DFT results

rev-vdW-DF2 run on BeS [P-3m1, #164] finished: calculated E_gap = 3.52 eV [measured: BeS (F-43m): band gap = 5.5 eV]
HSE03 run on BaSc4Al5 [P4/mmm, #123], (1 0 1) surface, 13.6 Å thick finished: calculated E_gap = 0.00 eV